DFT results

r²SCAN run on Hf2B2N (P-6m2) finished: bulk modulus B = 264 GPa
r²SCAN run on BeSn(PO4)2 (C2) finished: bulk modulus B = 83 GPa